crystal & symmetry & system & theory & remark & result \\
\hline
orthorhombic FeCo$_3$Ni$_{12}$ & #38 & - & HSE06 & doubtful: it includes the strain energy of another functional's geometry & ΔE$_f$ -0.12 eV/atom \\
orthorhombic Au$_3$Cu$_{13}$ & #38 & gallium incorporated on the gold sublattice (next to 2 Au and 10 Cu), 1 in 6 & BEEF-vdW & doubtful: it includes the strain energy of another functional's geometry & substitutional energy -0.38 eV \\
Pd5Ag2Te & I4mm & - & r²SCAN+D3(BJ)-ATM+SOC & - & average DOS within approximately ±0.4 eV of the Fermi level 0.426 states/eV per atom \\
monoclinic Rb$_2$VF$_2$Cl$_4$ & #12 & - & PBEsol & - & ΔE$_f$ -2.09 eV/atom \\
cubic PdNiZnIn(110) surface & #216 & 4.3 Å film & r2SCAN & - & nearest-neighbor distance averaged over all atoms 2.537 Å; slab thickness between the outermost nuclei 2.773 Å; minimum interatomic distance 2.459 Å \\
rhombohedral Pd$_8$AuSn$_6$(11$\bar{2}$0) surface & #148 & 7.8 Å film & PBEsol & - & average DOS within approximately ±0.2 eV of the Fermi level 0.522 states/eV per atom \\
gupeiite (Fe$_3$Si) & - & cobalt incorporated on the silicon sublattice, 1 in 8 & r²SCAN+rVV10 & - & average DOS within approximately ±0.4 eV of the Fermi level 0.724 states/eV per atom; spin polarization near the Fermi level -42.13 %; net spin magnetisation per cell 55.48 μ_B; maximum local spin moment 2.643 μ_B \\
rhombohedral CuHfNS & #166 & phosphorus incorporated on the sulfur sublattice, 1 in 8 & AM05 & - & computed largest energy gap near the Fermi level 0.485 eV; computed E$_{LUMO}$ − E$_{HOMO}$ 0.000 eV \\
tetragonal GaAl$_5$P$_6$ & #115 & neutral phosphorus vacancy defect (site 2 of 3), 48-atom cell & r2SCAN & - & maximum local spin moment 0.076 μ_B \\
TaIr & I41/amd & (110) surface, 9.6 Å film & PBEsol & - & surface formation energy 3.01 J/m^2 \\
hexagonal TiCrAlC & #187 & - & MACE-MPA-0 (machine-learned potential) & - & lowest Γ-point phonon frequency excluding acoustic modes (imaginary reported as negative) 97.25 cm^-1 \\
trigonal TiPtSTe$_3$ & #156 & neutral platinum antisite on the titanium site, 24-atom cell, from the pure elements & PET-OMat-S (machine-learned potential) & doubtful: it includes the strain energy of another functional's geometry & ΔE$_f$ 2.07 eV \\
orthorhombic Sr$_2$CaAu & #63 & sodium incorporated on the calcium sublattice, 1 in 6 & r2SCAN & - & substitutional energy 0.38 eV \\
monoclinic HfZrSeTe$_3$ & #8 & - & LDA & - & computed energy gap 0.00 eV \\
perovskite CaTiO$_3$ & #62 & silver incorporated on the titanium sublattice, 1 in 8 & r²SCAN+rVV10 & - & substitutional energy 11.66 eV \\
L12 ScRh$_3$(311) surface & - & 5.8 Å film & r2SCAN & - & average DOS within approximately ±0.2 eV of the Fermi level 1.067 states/eV per atom \\
tetragonal Al$_2$SiTe(110) surface & #122 & 6.3 Å film & r2SCAN & - & electron affinity (EA) 4.99 eV \\
Sr$_2$Ag & - & (101)-oriented film, about 10 Å thick & HSE06 & - & average DOS within approximately ±0.2 eV of the Fermi level 0.768 states/eV per atom \\
Nb$_5$Pd$_4$As$_4$ & - & (110)-oriented film, about 7 Å thick, with Au for the outermost Pd & r2SCAN & - & computed energy gap 0.00 eV \\
tetragonal Hf$_2$ZrCo$_3$ & #123 & - & PBEsol & - & ΔE$_f$ -0.36 eV/atom \\
tetragonal La$_2$Au$_4$CuGa$_3$ & #115 & cadmium incorporated on the gold sublattice (site 2 of 3), 1 in 16 & HSE06 & - & average DOS within approximately ±0.4 eV of the Fermi level 0.449 states/eV per atom \\
hexagonal Hf$_2$Zr$_3$Sb$_3$ & #193 & niobium incorporated on the hafnium sublattice, 1 in 8 & r2SCAN & - & substitutional energy 0.30 eV \\
monoclinic MgBe$_3$Ge$_4$P$_8$ & #5 & - & mBJ & - & photon energy at which the absorption coefficient reaches 10 μm⁻¹ 3.073 eV; reflectivity at 589 nm 27.59 %; n(589 nm) 3.213; Im(ñ) at 589 nm 0.004; n(193 nm) 1.962; Im(ñ) at 193 nm 2.730 \\
TiI2O7 & #36 & N replacing O (site 1 of 4), substituted fraction x = 1/28 & HSE06 & - & computed E$_{LUMO}$ − E$_{HOMO}$ 1.439 eV; net spin magnetisation per cell 1 μ_B; maximum local spin moment 0.553 μ_B \\